DFT results

formula; space group; functional; remark; formation energy from the elements [eV/atom]
Al4SiGe3O14; R-3m; WC; doubtful: it includes the strain energy of another functional's geometry; -2.29
rhombohedral ordered Rb₂S₀.₅Se₀.₅; R-3m; PET-OMAD-S (machine-learned potential); -; -1.04
rhombohedral FeRu₂In; R-3m; DFT-PBEsol; -; 0.21
trigonal Sc₃YAl₈; P3m1; r²SCAN+SOC; -; -0.54
tetragonal CdZnSi₂Sb₄; I-4; hybrid DFT (HSE06); -; -0.01
tetragonal In₂GaAlAs₄; P-4m2; DFT (LDA); -; -0.28
cubic PdAuSn; F-43m; DFT (r2SCAN); -; -0.12
rhombohedral PbCdSe₂; R3m; MACE-MPA-0 (machine-learned potential); -; -0.51
Hf2ZrTiSi2; Fmm2; optB86b-vdW; -; -0.71
hexagonal TaNiSi; P-6m2; hybrid DFT (HSE06); doubtful: it includes the strain energy of another functional's geometry; -0.59
orthorhombic SrNi₂Si; Pmmn; r²SCAN+rVV10; -; -0.50
trigonal HfZrVN₃; P3m1; hybrid DFT (HSE06); "not the ground state; doubtful: it includes the strain energy of another functional's geometry"; -1.49
orthorhombic HfVC; Pmn2₁; DFT-PBEsol; -; -0.51
tetragonal AuZnAl₄; I4₁/amd; DFT (LDA); -; -0.25
orthorhombic VRuCuAu; Pmmm; PET-OMat-S (machine-learned potential); -; 0.03
Mo5S6Se4; Cm; r²SCAN+D3(BJ); -; -0.94